Calculated properties

compound  symmetry  case  functional  remark  result
HgZn3STe3 (11-20) surface  P3m1, trigonal  t_film = 4.2 Å  HSE06  -  calculated minimum vertical band gap 3.172 eV
ScInAl2N4  P3m1, trigonal  C_N defect (site 1 of 8), 1 of 32 replaced  mBEEF  -  calculated largest energy gap near the Fermi level 1.007 eV; calculated ε(lowest unoccupied) − ε(highest occupied) 0.000 eV
ZrIrP (100) surface  Pnma, orthorhombic  t_film = 13.0 Å  r2SCAN  -  D(E) averaged from about 0.2 eV below to about 0.2 eV above E_F 0.327 states/eV per atom
WAlO4  C2/m  Sb substituting for Al, 1 in 8  r2SCAN  -  a-axis lattice constant 9.239 angstrom; unit-cell edge length b 5.764 angstrom; length of lattice vector c 4.614 angstrom; average bond length at the dopant site (6 nearest neighbors) 2.147 angstrom; relative change in volume per atom 3.334 %
CuIn2AsS2  I-4m2, tetragonal  -  MACE-MPA-0+D3(BJ) (machine-learned potential)  -  ΔE_f -0.40 eV atom⁻¹
Ta3W2Mo2 (100) surface  P-1, triclinic  t_film = 8.1 Å  r2SCAN+rVV10  -  specific surface energy 3.61 J m⁻²
Fe5Pt3  Cmmm  neutral Fe-on-Pt antisite (next to 8 Fe and 4 Pt), 32-atom cell, Pt-rich  PBEsol  -  formation enthalpy 0.86 eV
PuIr3B2  P6/mmm, hexagonal  -  LDA  -  D(E) averaged from about 0.4 eV below to about 0.4 eV above E_F 1.082 states/eV per atom; near-E_F spin polarization 78.65 %; highest spin moment of any atom 4.774 μ_B
Mn2B  I4/mcm, tetragonal  S_B defect, 1 of 8 replaced  MS2  -  D(E) averaged from about 0.4 eV below to about 0.4 eV above E_F 1.026 states/eV per atom
CuIn2Se3Cl (010) surface  Cm, monoclinic  t_film = 10.2 Å  r2SCAN+D3(BJ)-ATM  -  calculated band-gap energy 1.03 eV
PbSnSTe  P21/m  (010) surface, 8.6 Å film  LDA  -  calculated minimum vertical band gap 1.120 eV
TaZnAl2  P4/mmm  neutral Ta-on-Al antisite, 32-atom cell, from the pure elements  HSE06  doubtful: it includes the strain energy of another functional's geometry  formation enthalpy 0.25 eV
Co2Cu5  C2/m, monoclinic  -  PBEsol+DMFT  -  largest persistent d-electron local moment in the paramagnet 0.827 μ_B; maximum instantaneous local moment of a d shell 1.591 μ_B; mass enhancement factor 2.207
CoRh3Pt2Al8  Cm, monoclinic  -  TM  doubtful: it includes the strain energy of another functional's geometry  mixing enthalpy with respect to R-3m Co2PtAl4 and R-3m Rh2PtAl4 3.917 meV per atom
SrMgSn (100) surface  Pnma, orthorhombic  t_film = 16.2 Å  PBEsol  -  calculated band-gap energy 0.00 eV
V2W5  C2/m, monoclinic  -  PBEsol  without LO-TO splitting  highest-frequency Γ mode without LO–TO splitting 309 cm⁻¹
Pt5S4Se3Te3  P1, triclinic  neutral S_Se defect (site 3 of 3), pure-element reservoirs, 30-atom supercell  r2SCAN+D3(BJ)-ATM+SOC  doubtful: it includes the strain energy of another functional's geometry  formation enthalpy -0.10 eV
GaMoO4F (100) surface  P4/nmm, tetragonal  t_film = 16.9 Å  SCAN+rVV10  doubtful: it includes the strain energy of another functional's geometry  specific surface energy 0.65 J m⁻²
Zn3STe2  C222, orthorhombic  Ag_Zn defect (next to 4 Te), 1 of 12 replaced  PBEsol  -  calculated ε(lowest unoccupied) − ε(highest occupied) 0.000 eV
B20 PdAl (110) surface  -  t_film = 13.7 Å  HSE06  -  workfunction 4.58 eV
Y3Sc4N7  R-3m, rhombohedral  neutral Sc_Y defect (site 2 of 2), pure-element reservoirs, 42-atom supercell  PBEsol  doubtful: it relaxed to a cell whose proportions differ from the given one's by over 8%  formation enthalpy -0.44 eV
Ti8Ru5Ir  P1, triclinic  -  HSE06  doubtful: it includes the strain energy of another functional's geometry  ΔE_f -0.85 eV atom⁻¹
AuGaSe2 (101) surface  P4_2/m, tetragonal  t_film = 4.4 Å  r2SCAN  -  ionisation energy 5.69 eV
CdBr2  R-3m, rhombohedral  freestanding sheet, number of layers: 1  LDA  -  ionisation energy 7.10 eV